DFT results

polar Pca2₁ phase of HfO2 with 6.25 cat.% Er and compensating vacancies on 1.56% of O sites, epitaxially strained to the (001) plane of the polar phase at -2% biaxial strain, in its own lowest-energy orientation, single Hf30Er2O63 SQS by r2SCAN+rVV10 -> effective coordination number (ECN) of Er 6.3, average bond length of Er 2.243 Å, effective coordination number (ECN) of Hf 6.7, average bond length of Hf 2.127 Å, effective coordination number (ECN) of O 3.4, average bond length of O 2.130 Å